Computed values

wurtzite CdSe (P63mc), Mo on Cd's site, in the growth that favours it most, with chemical potentials relative to the elements of 0 eV for Mo and -0.32 eV for Cd by r2SCAN+rVV10 with HSE06 band edges (remark: not checked against measurements) → defect formation energy at the valence band maximum (q = +2) 0.30 eV, defect formation energy at the valence band maximum (q = +1) 1.27 eV, defect formation energy at the valence band maximum (q = 0) 2.82 eV, defect formation energy E^f for a mid-gap Fermi level 1.88 eV
gas-phase EI fragmentation pathway Cu(CO)3 + e⁻ → [Cu(CO)2]⁺ + CO + 2e⁻ by B2GP-PLYP-D3(BJ)//ωB97X-D3(BJ) (remark: not checked against measurements) → thermochemical reaction threshold ΔE(0 K) 7.05 eV
interstitial B at the Si-terminated CoSi2(111)–Ta-terminated WC-type TaN(0001) coincidence boundary, 0.86 nm² of interface per solute atom, surface cell ratio 7:12, relative rotation 10.9°, residual TaN strain -2.2% / -2.2% by r²SCAN (remark: this method missed its lab check; an idealized interface, with no sites tried inside the TaN; the conductor would break within itself first) → free-surface minus interface segregation energy per solute atom (Rice-Wang, negative = embrittling), with the solute on the CoSi2 fracture surface 0.67 eV, solute effect on work of separation, ΔW_sep per unit area, solute on the CoSi2 cleavage surface 0.13 J/m²
gas-phase EI fragmentation ReO3H + e⁻ → [ReO2H]⁺ + O + 2e⁻ by ωB97M-V//ωB97X-D3(BJ) (remark: not checked against measurements) → thermochemical reaction threshold ΔE(0 K) 15.97 eV
gas-phase reaction W(NEtMe)5 → W(NHMe)(NEtMe)4 + C2H4 by PBE0-D3(BJ) (remark: not checked against measurements) → reaction enthalpy at 298 K 82.7 kJ/mol, ΔS of reaction at T = 298 K and p = 1 bar 165 J/(mol K)
H-terminated Si(111) with one H per top-layer Si atom, etch step H2O2(g) → H2O (near the surface, with no covalent bond to it) + O (on its neighbour Si and the site's own Si), with the surface's Si-Si (the named bond) parted (the first reaction of H2O2 near the Si-Si back bond of (*Si)2SiF2; once the site has reacted with 1 HF), in-plane supercell area: 1.15 nm2 by transition-state theory on HSE06-D3(BJ)//r2SCAN+rVV10 with a CCSD(T) cluster correction (remark: r2SCAN+rVV10 missed its lab check on barriers; another bond may react more easily) → log10 of the rate in s⁻¹ at which a free site reacts over the barrier with the gas at 1 Torr, 25 °C -6.4, log10 of the rate in s⁻¹ at which a free site reacts over the barrier with the gas at 1 Torr, 250 °C -3.0, log10 of the rate in s⁻¹ at which a free site reacts over the barrier with the gas at 1 Torr, 600 °C -1.0, lg(k/s⁻¹) at 25 °C, reactant already adsorbed -0.3, lg(k/s⁻¹) at 250 °C, reactant already adsorbed 4.7, lg(k/s⁻¹) at 600 °C, reactant already adsorbed 7.5
ZrBe2 (P6/mmm), r2SCAN structure by r2SCAN + Boltzmann transport with a constant mean free path (remark: not checked against measurements; the lattice has imaginary phonons at 295 K in one or more functionals) → three-axis average of the transverse orbital MR at a field-mean free path product of 100 T nm 0.28 %, three-axis average of the transverse orbital MR at a field-mean free path product of 1000 T nm 12 %, longitudinal orbital MR (three-axis average, field × mean free path = 100 T nm) 0.10 %, longitudinal orbital MR (three-axis average, field × mean free path = 1000 T nm) 4.3 %
gas-phase reaction HfCl4 + cyclo[OSiH2OSiH2] → Hf(OSiH2OSiH2Cl)Cl3, second reactant: a molecular model of a siloxane ring of two Si; surface modeled: silica by ωB97X-D3(BJ) (remark: the new group bends back onto the metal, which a surface may not allow) → Hirshfeld charge at the Hf center of the product 0.66 e, net atomic charge on the product's reaction-site Si from Hirshfeld population analysis 0.45 e
bare Ir(111), C atom (bonded to 2 C and N, and to Ir of the surface) of intact adsorbed aniline, coverage 0.98 per nm² by r2SCAN ΔSCF on r2SCAN+rVV10 geometries (remark: not checked against measurements) → core-level C 1s binding-energy shift (relative to C bonded to N and 2 C in gaseous aniline, after adding the adsorbate-free surface's work function) -0.02 eV, initial-state part of the C 1s shift (relative to C bonded to N and 2 C in gaseous aniline, after adding the adsorbate-free surface's work function) 2.95 eV, final-state (screening) part of the C 1s shift (relative to C bonded to N and 2 C in gaseous aniline, after adding the adsorbate-free surface's work function) -2.97 eV
non-crystalline In–Ga–Zn oxide with [In]:[Ga]:[Zn] = 1:1:4, O atom (of a hydroxyl; neighbours Zn at 2.01 Å (which has 4 O), Zn at 2.02 Å (4 O), Zn at 2.17 Å (4 O); H at 0.974 Å; 0.97 Å from the defect) at an O vacancy holding two H (charge +2; as one H on metal and a hydroxyl; the missing O was bonded to 1 Ga and 2 Zn; nearest metals Ga at 1.8 Å, Zn at 1.9 Å, Zn at 2.9 Å, Ga at 3.3 Å and Zn at 3.4 Å) by r2SCAN ΔSCF (remark: a learned potential made the glass; without the cell's charged background, about 0.2 eV higher per unit of positive charge) → core-electron binding energy shift ΔCEBE of O 1s from the O mean in the defect-free film 1.75 eV
a-SiO2 with an OH site density of 4.1 sites/nm², MoCl5 adsorbed on a full inhibitor layer of trimethoxy(propyl)silane (bound by Si(nPr)(OMe)3 + H* → SiC5H13O2* + CH4O; 2.8 per nm²), 1.45 nm² periodic slab model by transition-state theory on optB88-vdW//r2SCAN+rVV10 (remark: not checked against measurements; one patch of a glass that a learned potential made; the slab has a lower form; with estimated vibrations) → 250 °C rate constant for desorption as the intact molecule, as log10(k/s⁻¹) 11.4, 400 °C rate constant for desorption as the intact molecule, as log10(k/s⁻¹) 12.6
individual Pd atom on the (111) surface of Ag by r2SCAN+rVV10 → shortest distance to an Ag atom at the most stable adsorption site 2.62 Å, vertical distance above the outermost atom of the clean surface, at the minimum-energy site 1.94 Å, net Bader charge at the lowest-energy adsorption site -0.16 e, absolute value of the Hirshfeld-projected spin moment on the adatom, most stable site 0.00 μB, hcp-site energy referenced to the fcc site 0.032 eV
GaN (gallium mononitride), K_Ga, net magnetization 1 μB (q = +1), 2 μB (q = 0) by DD-r2SCAN (remark: the spin is unsure; may be a broken-symmetry spin state; other motions may carry the capture; such barriers missed their lab check, and real ones can be far lower) → nonradiative electron capture barrier in the Marcus approximation, charge state +1 before capture 1.50 eV
surface step W(OH)F4* + H* → WF4* + H2O* on the (110) face of tungsten by rev-vdW-DF2 (remark: this method puts whole depositions too far uphill) → reaction energy relative to isolated adsorbed species, without coadsorbate interactions 0.82 eV
amorphous In-Ga-Zn oxide (In:Ga:Zn = 1:4:1), O atom (bonded to 3 Ga; 3.53 Å from the defect) at interstitial H (charge +1; as a hydroxyl; nearest metals Ga at 2.4 Å, Ga at 2.6 Å, In at 2.6 Å, Ga at 2.8 Å and Ga at 2.9 Å) by r²SCAN (remark: not checked against measurements; a learned potential made the glass; includes a lasting rearrangement of the glass; without the cell's charged background, about 0.2 eV higher per unit of positive charge; with the core hole its sign may differ) → initial-state ΔBE(O 1s) vs. the O mean in the defect-free film 0.85 eV, change in the atom's initial-state O 1s binding energy on introducing the defect 0.34 eV
amorphous oxide of Ga and Zn in the atomic ratio 5:1, Ga atom (bonded to 4 O; 3.63 Å from the defect) at an O vacancy holding two H (charge +2; as one H on metal and a hydroxyl; the missing O was bonded to 2 Ga and 2 Zn; nearest metals Ga at 1.8 Å, Zn at 2.2 Å, Ga at 2.3 Å, Zn at 2.5 Å and Ga at 3.2 Å) by LAK on r2SCAN geometries (remark: such values missed their lab check; a learned potential made the glass) → ⁷¹Ga C_Q 11.1 MHz
amorphous phase of InGaZnO4 (270 K/ps quench), O atom (bonded to 2 In and 1 Zn; 2.81 Å from the defect) at interstitial H (charge +1; as a hydroxyl; nearest metals Ga at 2.3 Å, Ga at 2.7 Å, Zn at 2.7 Å, In at 2.8 Å and Zn at 3.0 Å) by r²SCAN (remark: not checked against measurements; a learned potential made the glass; without the cell's charged background, about 0.2 eV higher per unit of positive charge; with the core hole its sign may differ) → initial-state ΔBE(O 1s) vs. the O mean in the defect-free film -0.16 eV, change in the atom's initial-state O 1s binding energy on introducing the defect 0.17 eV
NH2/NH-terminated β-Si3N4(0001) with 6.0 NH2 nm⁻² and 6.0 NH nm⁻², C atom (in C4H12NSi; bonded to 3 H and C; one of 3 alike) of the adsorbed product of the step N-H* + SiH2(NHtBu)2 → N-SiH2(NHtBu)* + tBuNH2, coverage = 0.67/nm2 by PBEsol ΔSCF on r2SCAN+rVV10 geometries (remark: its lab check passed, but had no case like this; the product may have lower forms) → C 1s XPS peak position on a binding-energy scale zeroed at the adsorbate-free surface's vacuum level and calibrated with one measured line 289.31 eV
hydroxylated α-Al2O3(0001) (15.3 bridging OH/nm²), surface O atom (bonded to 2 Al, and to C of the adsorbate; accepting an H bond from O; level with the adsorbate-free surface's top heavy atom) beside reacted CH2 (turned into CH3 (with H from the slab, on O)), coverage = 0.73/nm2 by PBEsol ΔSCF on r2SCAN+rVV10 geometries (remark: other products may be lower) → O 1s XPS peak position on a binding-energy scale zeroed at the adsorbate-free surface's vacuum level and calibrated with one measured line 535.68 eV, ΔE_B(O 1s) relative to the substrate line 1.34 eV
Si–O bond cleavage in Si(OSiH3)(OH)2-OSiH3 (a cluster model of SiO2) by NH2O⁻ in aqueous solution, extra explicit waters: 3, etchant: 1 M, mechanism: associative by r2SCAN-D4/SMD//B3LYP-D4 (remark: this method missed its lab check) → largest free energy barrier at 25 °C measured from the reactants or any preceding minimum 62.1 kJ/mol, log10 of the Eyring rate constant per bond (s⁻¹) at 25 °C and 1 M etchant 1.9
AlH3Cl* on Al-terminated RuAl(100) by rev-vdW-DF2 → q_ads (Bader) -1.22 e, adsorption-induced work function change at a coverage of one adsorbate per 1.07 nm² 0.54 eV, highest unscaled harmonic adsorbate frequency ω_max 1372 1/cm
gas-phase reaction SeClI → SeCl + I by ωB97M-V//PBE0-D3(BJ) (remark: spin-orbit coupling is treated only roughly) → reaction enthalpy for bond cleavage at 298 K 141.6 kJ/mol, Gibbs free energy change of the reaction at 298 K and 1 bar 110 kJ/mol, Gibbs free energy change of the reaction at 500 K and 1 bar 88 kJ/mol, Gibbs free energy change of the reaction at 700 K and 1 bar 66 kJ/mol
surface reaction Mo(NH)Cl2(ads) → MoNCl2(ads) + H(ads) on the Mo/N-terminated (001) plane of β-Mo2N by harmonic transition-state theory on optB88-vdW//rev-vdW-DF2 (remark: the same calculation in rev-vdW-DF2 missed its lab check on barriers; the barrier may be too low, as DFT didn't follow the whole path) → log10(k_1/s⁻¹), forward step, T = 200 °C 3.7, log10(k_1/s⁻¹), forward step, T = 300 °C 5.2, log10(k_1/s⁻¹), forward step, T = 400 °C 6.3, log10 of the reverse reaction rate per site in s⁻¹ at unit coverages and 300 °C 3.7
transition state of the gas-phase reaction Mo(MeCp)(CO)2(NO) + Si(NH2)4 → Mo(NH2)(CO)2(NO) + Si(NH2)3(cyclo[C(CH3)CHCHCHCH]), singlet path, step 1 of 2; second reactant: a molecular model of an amino group; surface modeled: silicon nitride by ωB97X-D3(BJ) (remark: another of the model's groups binds in the highest saddle, which may lie too low) → abs(ν_imag) 110 1/cm, Mo···N separation in the additional bonding contact between the reactants 2.26 Å, Mo–N Mayer BO (additional inter-reactant bond) 0.45, Hirshfeld charge of the first reactant fragment 0.02 e
a Si vacancy near the interface of Si3N4 on Si(001), 3.8 Å into the Si from interface 2, at a site bonded to 4 Si by HSE (remark: one site in one model; includes a wider rearrangement of the stack; this method missed its lab check) → vertical transition level relative to the Si valence band maximum, q = 0 → -1 0.83 eV, reorganization energy in the final charge state, q = 0 → -1 0.15 eV, vertical transition level relative to the Si valence band maximum, q = -1 → 0 0.52 eV, reorganization energy in the final charge state, q = -1 → 0 0.15 eV, mass-weighted structural difference between the equilibrium geometries in charge states 0 and -1 1.4 amu^½ Å
amorphous In-Ga oxide (In:Ga = 1:1), O atom (bonded to 2 In and 1 Ga at 1.90 to 2.10 Å), defect-free, quenched sample 1 by r2SCAN with semicore states (remark: such values missed their lab check; a learned potential made the glass) → ¹⁷O NMR quadrupolar coupling parameter C_Q 5.27 MHz
ligand-exchange pathway from TiI4 + TiCl4 to TiClI3 + TiCl3I in the gas phase by ωB97X-D3(BJ) → molar reaction entropy Δ_rS at T = 298 K and p = 1 bar 27.4 J/(mol K), ZPE contribution to the enthalpy of reaction 0.0 kJ/mol
CO adsorbed on Co/Si-terminated CoSi(100) precovered with 3.8 CO per nm², 1.56 nm² cell by optB88-vdW//rev-vdW-DF2 (remark: the same calculation in rev-vdW-DF2 missed its lab check on clean surfaces) → adsorption energy, with more negative values meaning stronger binding -2.05 eV
Y–Mo pair (neutral atoms, isolated), lowest-energy state found, with respect to the isolated atoms by scalar-relativistic ωB97M-V (remark: not checked against measurements) → E_int at R = 0.7 Å 805.5 eV, E_int at R = 0.8 Å 499.6 eV, E_int at R = 0.9 Å 310.0 eV, E_int at R = 1 Å 192.6 eV, E_int at R = 1.1 Å 119.9 eV, E_int at R = 1.2 Å 74.93 eV
AlSb (aluminium antimonide), Fe_i by DD-RSH-CAM (remark: a lower state may be missing; spin-orbit coupling matters here, and is left out; not converged with the cell's size; less sure for a partly filled d or f shell; this method missed its lab check) → ε(+/2+) − E_v 0.64 eV, E_c − ε(+/2+) 1.15 eV
an isolated pair of neutral Co and Y atoms, lowest electronic state found, relative to the separate atoms by scalar-relativistic Hartree-Fock (remark: not checked against measurements) → E_int at R = 0.6 Å 955.6 eV, E_int at R = 0.7 Å 537.1 eV, E_int at R = 0.8 Å 298.6 eV, E_int at R = 0.9 Å 172.9 eV, E_int at R = 1 Å 104.1 eV, E_int at R = 1.1 Å 64.56 eV
bare, unpassivated (110) NiAl, C atom (in C2H5; bonded to 2 H and C, and to Al and 2 Ni of the surface) of reacted GaEt3 (split into C4H10Ga (on Al and Ni) and C2H5 (on Al and Ni)), coverage = 1.08/nm2 by RPBE ΔSCF on r2SCAN+rVV10 geometries (remark: not checked against measurements; other products may be lower) → core-level C 1s binding-energy shift (relative to C bonded to 2 H, C and Ga in gaseous GaEt3, after adding the adsorbate-free surface's work function) -0.87 eV